{"compound": "PbGe5", "space_group": "P21", "system": "-2% biaxial strain in the (001) plane", "method": "PBEsol", "distance from lead to the furthest atom in its first coordination sphere [Å]": 2.892, "out-of-plane strain ε⊥ for the (001) orientation [%]": 1.499}
{"compound": "Ba₂O₆TiZr", "space_group": "P4mm, No. 99", "method": "PBE0", "theoretical direct band gap [eV]": 4.770}
{"compound": "Pt₃S₃SeTe₂", "system": "2D sheet, under an in-plane biaxial strain of +2%", "method": "PBE", "mean nearest-neighbor separation [Å]": 2.522, "z_max − z_min of the atomic positions [Å]": 2.575, "shortest bond length from S to its first coordination sphere [Å]": 2.487, "distance from sulfur to the furthest atom in its first coordination sphere [Å]": 2.503}
{"compound": "CdZnF4", "space_group": "Cmmm", "system": "-3% uniaxial strain along [100], other dimensions held", "method": "PET-OMAD-S+D3(BJ) (machine-learned potential)", "strain energy per atom [meV per atom]": 7.200, "uniaxial stress (tension positive) [GPa]": -6.016}